Computed values

- L12 TiNi₃: DFT (r2SCAN) mass per unit volume 8.16 g/cc, cohesive energy 5.11 eV per atom, density of states at the Fermi energy 0.185 per eV per atom
- cubic BeAl₂O₄ [Fd3̄m]: r²SCAN+rVV10 mass per unit volume 3.72 g/cc, energy relative to competing phases 54 meV atom⁻¹, cohesive energy 6.49 eV per atom; vs lab value: BeAl2O4 (chrysoberyl, Pnma): density 3.73 g/cm³
- monoclinic Pr₃CBr₅ [C2/m]: r²SCAN+rVV10 mass per unit volume 5.24 g/cc, energy relative to competing phases 79 meV atom⁻¹
- Na2Yb2Th5 [P-3m1]: r²SCAN+rVV10 mass per unit volume 8.73 g/cc, energy relative to competing phases 63 meV atom⁻¹, cohesive energy 4.22 eV per atom, density of states at the Fermi energy 1.17 per eV per atom
- trigonal Ag₂Hg₂PdF₁₈ [P3̄]: r²SCAN+rVV10 mass per unit volume 5.67 g/cc, energy relative to competing phases 16 meV atom⁻¹, cohesive energy 2.41 eV per atom
- AcW4Mo2N9 [Cmcm]: DFT (r2SCAN) mass per unit volume 10.70 g/cc, energy relative to competing phases -34 meV atom⁻¹, cohesive energy 6.40 eV per atom, density of states at the Fermi energy 0.12 per eV per atom
- rhombohedral Ag₃SiO₄ [R3c]: DFT (r2SCAN) mass per unit volume 6.59 g/cc, energy relative to competing phases 33 meV atom⁻¹, cohesive energy 4.28 eV per atom, density of states at the Fermi energy 0.30 per eV per atom
- hexagonal Hf₁₈CuB₃₅ [P6̄m2], without spin polarization: DFT (r2SCAN) mass per unit volume 11.19 g/cc, cohesive energy 7.23 eV per atom, density of states at the Fermi energy 0.074 per eV per atom
- Sc3V2C4 [R-3m]: DFT (r2SCAN) mass per unit volume 4.31 g/cc, energy relative to competing phases 88 meV atom⁻¹, cohesive energy 6.33 eV per atom, density of states at the Fermi energy 0.57 per eV per atom
- rhombohedral NiNb₃F₁₈ [R3̄]: r²SCAN+rVV10 mass per unit volume 3.96 g/cc, energy relative to competing phases 24 meV atom⁻¹, cohesive energy 4.96 eV per atom
- Cs6BaBi4Zr4O18 [P2/m]: DFT (r2SCAN) mass per unit volume 6.03 g/cc, energy relative to competing phases 75 meV atom⁻¹, cohesive energy 5.04 eV per atom
- trigonal Mn₃Al₂Te₆ [P3̄1c]: DFT (r2SCAN) mass per unit volume 5.21 g/cc, energy relative to competing phases 162 meV atom⁻¹, cohesive energy 3.20 eV per atom, density of states at the Fermi energy 0.22 per eV per atom
- L12 TiIr₃: DFT (r2SCAN) mass per unit volume 18.16 g/cc, cohesive energy 7.30 eV per atom, density of states at the Fermi energy 0.669 per eV per atom
- tetragonal TlHo₂(AsO₄)₃ [I4₁/a]: r²SCAN+rVV10 mass per unit volume 7.68 g/cc, energy relative to competing phases 1 meV atom⁻¹
- SrCuN [Pnma]: DFT (r2SCAN) mass per unit volume 5.15 g/cc, energy relative to competing phases -45 meV atom⁻¹, cohesive energy 4.04 eV per atom
- orthorhombic Nb₂B₃Sb [Cmmm]: DFT (r2SCAN) mass per unit volume 6.68 g/cc, energy relative to competing phases 91 meV atom⁻¹, cohesive energy 6.26 eV per atom, density of states at the Fermi energy 0.24 per eV per atom
- GdBO3 [R-3c]: DFT (r2SCAN) mass per unit volume 5.78 g/cc, energy relative to competing phases 43 meV atom⁻¹, cohesive energy 7.01 eV per atom
- orthorhombic RuSi [Pnma]: r²SCAN+rVV10 mass per unit volume 8.04 g/cc, energy relative to competing phases 89 meV atom⁻¹, cohesive energy 6.33 eV per atom, density of states at the Fermi energy 0.63 per eV per atom; vs lab value: RuSi (FeSi type, P213): density 8.25 g/cm³
- cubic BSb [F4̄3m]: r²SCAN+rVV10 mass per unit volume 6.14 g/cc, cohesive energy 4.25 eV per atom
- La2Ni3PdSb4 [P4/nmm]: DFT (r2SCAN) mass per unit volume 8.35 g/cc, energy relative to competing phases 1 meV atom⁻¹, cohesive energy 4.42 eV per atom, density of states at the Fermi energy 0.40 per eV per atom
- Y3AuO6 [P-1]: DFT (r2SCAN) mass per unit volume 6.86 g/cc, energy relative to competing phases -27 meV atom⁻¹, cohesive energy 6.29 eV per atom
- hexagonal ZnMoN₂ [P6₃mc]: DFT (r2SCAN) mass per unit volume 7.52 g/cc, energy relative to competing phases 15 meV atom⁻¹, cohesive energy 4.59 eV per atom
- TiGe2O6 [C2/c]: DFT (r2SCAN) mass per unit volume 4.15 g/cc, energy relative to competing phases 51 meV atom⁻¹, cohesive energy 5.55 eV per atom
- monoclinic NaMgAl₂SbTe₃ [Cm]: r²SCAN+rVV10 mass per unit volume 3.88 g/cc, energy relative to competing phases 60 meV atom⁻¹, cohesive energy 3.26 eV per atom
- LuPd [Cmcm]: r²SCAN+rVV10 mass per unit volume 11.42 g/cc, energy relative to competing phases -48 meV atom⁻¹, cohesive energy 5.46 eV per atom, density of states at the Fermi energy 0.58 per eV per atom
- KH4B5C2O8 [Pma2]: DFT (r2SCAN) mass per unit volume 1.74 g/cc, energy relative to competing phases 68 meV atom⁻¹, cohesive energy 5.76 eV per atom
- CsCl-type FeRh: DFT (r2SCAN) mass per unit volume 9.85 g/cc, energy relative to competing phases -33 meV atom⁻¹, cohesive energy 5.28 eV per atom, density of states at the Fermi energy 0.85 per eV per atom
- corundum-type In₂O₃ [R3̄c]: DFT (r2SCAN) mass per unit volume 7.22 g/cc, energy relative to competing phases 21 meV atom⁻¹, cohesive energy 4.47 eV per atom; vs lab value: density 7.311 g/cm³ (hexagonal); In2O3 (Ia-3): cohesive energy 4.46 eV per atom (heats of formation)
- orthorhombic Ta₂Nb₃O₁₁Cl₂ [Amm2]: r²SCAN+D4 mass per unit volume 5.23 g/cc, energy relative to competing phases 50 meV atom⁻¹, density of states at the Fermi energy 0.17 per eV per atom
- tetragonal Cs₂Ag [P4₂/mnm]: DFT (r2SCAN) mass per unit volume 2.81 g/cc, energy relative to competing phases 108 meV atom⁻¹, cohesive energy 1.30 eV per atom, density of states at the Fermi energy 0.63 per eV per atom
- orthorhombic Co₂Zn [Cmcm]: DFT (r2SCAN) mass per unit volume 8.83 g/cc, energy relative to competing phases 106 meV atom⁻¹, cohesive energy 3.57 eV per atom, density of states at the Fermi energy 0.80 per eV per atom
- orthorhombic CuNiVO₄ [Imma]: r²SCAN+U mass per unit volume 5.48 g/cc, energy relative to competing phases 36 meV atom⁻¹